DFT results

clean Pt(111), one impact of a neutral 6.8 eV Xe atom, 45° off-normal incidence, aimed along a line 0.44 Å from one top-layer Pt atom and 1.89 Å from another, substrate temperature 0 K | r²SCAN molecular dynamics (remark: one trajectory, not a mean) | greatest depth of the Xe (below the host's highest atom, negative above it): -1.82 Å | closest approach of the projectile to any Pt atom: 2.21 Å | greatest recoil energy of any of the slab's Pt atoms: 1.46 eV